Calculated properties

Q: What does r2SCAN+rVV10 give for rhombohedral SnSb$_2$Te$_4$ (R-3m, rhombohedral) (remark: doubtful: it includes the strain energy of another functional's geometry)?
A: The formation energy from the elements is -0.2 eV/atom.
When SnSb2Te4 (R-3m) is measured, the formation enthalpy is -140.4 kJ/mol (298 K, EMF).

Task: estimate the LDA result for tetragonal TiRuNiAl (P4mm, tetragonal) (remark: doubtful: it includes the strain energy of another functional's geometry).
Answer: formation energy from the elements -0.7 eV/atom

Task: estimate the SevenNet-l3i5 (machine-learned potential) result for orthorhombic Fe$_6$Co$_3$PdNi$_2$ (Cmmm, orthorhombic).
Answer: formation energy from the elements -0.1 eV/atom

Task: estimate the PBE result for monoclinic Cd$_2$Hg$_2$SeTe$_3$ (Cm, monoclinic).
Answer: formation energy from the elements -0.3 eV/atom

Q: What does PBE give for rhombohedral InAlNSb (R3m, rhombohedral)?
A: The formation energy from the elements is 0.0 eV/atom.

Task: estimate the PBEsol result for Li2AgF6 (P42/mnm).
Answer: formation energy from the elements -1.8 eV/atom

Q: What does LDA give for Mo2C (Pbcn) (remark: doubtful: it includes the strain energy of another functional's geometry)?
A: The formation energy from the elements is -0.2 eV/atom.
In experiments on it, the formation enthalpy is -52.3 kJ/mol (orthorhombic, 298 K).

Q: What does r²SCAN give for Sn3SiGe4 (P-43m)?
A: The formation energy from the elements is 0.1 eV/atom.

Task: estimate the LDA result for monoclinic In$_3$GaAl$_2$N$_6$ (Cm, monoclinic) (remark: doubtful: it includes the strain energy of another functional's geometry).
Answer: formation energy from the elements -0.7 eV/atom

Q: What does SevenNet-0 (machine-learned potential) give for tetragonal CoPtAl$_2$ (P4/mmm, tetragonal)?
A: The formation energy from the elements is -0.8 eV/atom.

Q: What does PET-OMAD-S (machine-learned potential) give for orthorhombic GeSc$_2$SeTe$_3$ (Imm2, orthorhombic)?
A: The formation energy from the elements is -0.9 eV/atom.

Q: What does PW91 give for tetragonal MgY$_2$Ge$_2$ (P4/mbm, tetragonal) (remark: doubtful: it includes the strain energy of another functional's geometry)?
A: The formation energy from the elements is -0.8 eV/atom.